With HSEsol, we obtain for Nb2Ga3Pd3 (C222) a volume per atom of 15.2 Å³/atom.